crystal & system & method & remark & result \\
\hline
CF adsorbed on hydroxylated α-Al2O3(0001) with 15.3 × 10¹⁴ bridging OH per cm² & coverage 0.73 per nm², intact & RPBE-D3//r2SCAN+rVV10 & not checked against measurements & adsorption energy (negative if bound) -0.88 eV \\
iPrOH adsorbed on bare CoSi2(111), ending in a Si-Co-Si trilayer & coverage 0.91 per nm², intact & r2SCAN+rVV10 & not checked against measurements & adsorption energy (negative if bound) -0.98 eV \\
Ir(MeCp)(cod) adsorbed on Ir(211) precovered with 7.7 O per nm² & 1.82 nm² cell, cod: 1,5-cyclooctadiene & optB88-vdW//rev-vdW-DF2 & the same calculation in rev-vdW-DF2 missed its lab check on clean surfaces; an adsorbed state may be short-lived & adsorption energy (negative if bound) -2.60 eV \\
SiMe2(NMe2)2 adsorbed on α-cristobalite SiO2(101) with 2.4 OSiMe3 and 2.4 OH per nm² & coverage 0.61 per nm², intact & HSE06-D3//r2SCAN+rVV10 & not checked against measurements; one of several forms of this termination & adsorption energy (negative if bound) -0.63 eV \\
C6H6_ads on copper (111) & - & r2SCAN+rVV10//rev-vdW-DF2 & the same calculation in rev-vdW-DF2 missed its lab check & adsorption energy (negative if bound) -0.81 eV; formation energy (against CH4(g) and H2(g)) 6.46 eV \\
BuOH adsorbed on amorphous HfO2 with 6.7 OH per nm² & coverage 0.84 per nm², intact & rev-vdW-DF2//r2SCAN+rVV10 & not checked against measurements; one small patch, and a learned potential made the glass & adsorption energy (negative if bound) -1.21 eV \\
acetone adsorbed on bare Mo(110) & coverage 0.89 per nm², intact & rev-vdW-DF2 & the same calculation in r2SCAN+rVV10 missed its lab check & adsorption energy (negative if bound) -1.92 eV \\
atomic O adsorbed on hydroxylated anatase TiO2(001), with 4.7 terminal OH per nm² & coverage 0.78 per nm² & RPBE-D3//r2SCAN+rVV10 & not checked against measurements; the real surface's reconstruction is left out; a bond of the surface opens & adsorption energy (negative if bound) -1.86 eV; adsorption energy (against half a free O2 molecule) 1.04 eV \\
AsH3 on β-Si3N4(0001) with 6.0 F and 6.0 NH per nm² & coverage 0.67 per nm², intact & RPBE-D3//r2SCAN+rVV10 & not checked against measurements & adsorption energy (negative if bound) -0.27 eV \\
Hf(NEt2)4 adsorbed on Si(100)-(2×1), with one OH and one H on each dimer, and every OH on the same side of the row & coverage 0.42 per nm², intact & r2SCAN+rVV10 & not checked against measurements; at best metastable, as a reacted form is lower in r2SCAN+rVV10 & adsorption energy (negative if bound) -1.06 eV \\
CH2 adsorbed on Ru(0001)-(2×2)-O with 0.25 ML O in hcp hollows & coverage 0.99 per nm², intact & rev-vdW-DF2 & not checked against measurements & adsorption energy (negative if bound) -4.44 eV \\
Hf(NMe2)4 adsorbed on Ge(100)-(2×1), with one H on each dimer atom & coverage 0.78 per nm², intact & HSE06-D3//r2SCAN+rVV10 & not checked against measurements & adsorption energy (negative if bound) -0.85 eV \\
iPrOH adsorbed on Si0.5Ge0.5(100)-(2×1), with one Cl on each dimer atom & coverage 0.82 per nm², intact & RPBE-D3//r2SCAN+rVV10 & not checked against measurements; one random arrangement of the alloy & adsorption energy (negative if bound) -0.18 eV \\
PH3 adsorbed on a bare NiSi(010) slab, Pnma convention with the shortest lattice constant along b & coverage 0.89 per nm², intact & rev-vdW-DF2 & not checked against measurements; the thin slab distorts; the surface is metastable, as it has a lower form; at best metastable, as a reacted form is lower in r2SCAN+rVV10 & adsorption energy (negative if bound) -1.05 eV \\
MoCl5/O-terminated TiN(111), the O filling every site of the would-be next N layer & coverage 1.08 per nm², intact & r2SCAN+rVV10 & not checked against measurements; an idealized termination; a bond of the surface opens & adsorption energy (negative if bound) -1.86 eV \\
adsorbed HI on Al/Co-terminated CoAl(110) & - & RPBE//rev-vdW-DF2 & the same calculation in rev-vdW-DF2 missed its lab check & adsorption energy (negative if bound) -0.14 eV \\
HCl adsorbed on AlN(10-10), with one F on each top Al and one H on each top N & coverage 1.08 per nm², intact & ωB97M-V//r2SCAN+rVV10 & not checked against measurements & adsorption energy (negative if bound) -0.43 eV \\
CO2 adsorbate on Ru/Si-terminated RuSi(110) in the CsCl structure & - & optB88-vdW//rev-vdW-DF2 & the same calculation in rev-vdW-DF2 missed its lab check & adsorption energy (negative if bound) -0.21 eV; formation energy (against H2O(g), CH4(g) and H2(g)) 1.66 eV \\
adsorbed N2H4 on a bare monoclinic ZrO2 (-111) surface & coverage 0.75 per nm², intact & rev-vdW-DF2//r2SCAN+rVV10 & - & adsorption energy (negative if bound) -1.78 eV \\